{"formula": "InAlN2", "sg": "R-3m", "xc": "DFT-r2SCAN", "V/N [Å^3/atom]": 10}
{"formula": "GaAl₂N₃", "sg": "P6₃mc", "case": "(0001) in-plane biaxial strain of -0.5%", "xc": "PET-OMat-S (machine-learned potential)", "V/N [Å^3/atom]": 11}
{"formula": "FrLi₃S₂", "sg": "P3̄m1", "xc": "DFT-PBEsol", "V/N [Å^3/atom]": 32}
{"formula": "NiCu₂", "sg": "I4/mmm", "xc": "DFT-HSE06", "V/N [Å^3/atom]": 11}